Computed values

PBEsol+D3(BJ) run on As₂Ca₃MgN₆ in P1 (remark: doubtful: it includes the strain energy of another functional's geometry) finished: energy of formation = -0.73 eV/atom
mBEEF run on Mg3ZnSe4 in R-3m finished: energy of formation = -1.08 eV/atom
HSE06 run on AsTa in P-62m finished: energy of formation = -0.05 eV/atom
LDA run on CdGe₂Sb₄Zn in I-4 finished: energy of formation = 0.04 eV/atom
MS-B86bl run on ordered AuBr₀.₅I₀.₅ in P4₂cm (remark: doubtful: it includes the strain energy of another functional's geometry) finished: energy of formation = -0.01 eV/atom
LDA run on C₃Si₃Sn₂ in Cmm2 (remark: doubtful: it includes the strain energy of another functional's geometry) finished: energy of formation = 0.63 eV/atom
rSCAN run on CaCsI₄Rb in I4mm finished: energy of formation = -1.89 eV/atom
r²SCAN+D3(BJ) run on In₂S₃Se₃Y₂ in Cm finished: energy of formation = -1.52 eV/atom
HSE06 run on Al₃BInN₅ in R3m (remark: doubtful: it includes the strain energy of another functional's geometry) finished: energy of formation = -0.79 eV/atom
r²SCAN run on Al₂Hf₃W in P-3m1 finished: energy of formation = -0.32 eV/atom
PBEsol run on KLiMgS2 in I-4m2 finished: energy of formation = -1.37 eV/atom
PBEsol run on MoNiRuW in Pmm2 finished: energy of formation = 0.03 eV/atom
HSE06 run on Al₃B₂P₅ in Imm2 finished: energy of formation = -0.43 eV/atom
r²SCAN+D3(BJ) run on AlAuSSe in Pm finished: energy of formation = -0.45 eV/atom
BEEF-vdW run on ZnIn2GeO6 in P-3m1 finished: energy of formation = -1.25 eV/atom
r²SCAN+D3(BJ)-ATM run on CdMg₂Se₂Te₂Zn in Pmm2 finished: energy of formation = -0.93 eV/atom
PBEsol run on C₄Si₃Ti in Amm2 finished: energy of formation = -0.13 eV/atom
r²SCAN+rVV10 run on BaPbW2O8 in I-4m2 finished: energy of formation = -2.43 eV/atom
LDA run on Pb4Cd2Se5Te in P-3m1 (remark: doubtful: it includes the strain energy of another functional's geometry) finished: energy of formation = -0.46 eV/atom
r²SCAN run on AsBa₂Li₂Sb in P-6m2 finished: energy of formation = -1.16 eV/atom
PBEsol run on Sn2Pb3S3Se2 in R-3m finished: energy of formation = -0.51 eV/atom
HSE06 run on PdTi₃ in Cmcm finished: energy of formation = -0.30 eV/atom
LAK run on Al₂Ta in Cmmm (remark: doubtful: it includes the strain energy of another functional's geometry) finished: energy of formation = -0.27 eV/atom
HSE06 run on I₅In₄Rb in I4/m finished: energy of formation = -0.80 eV/atom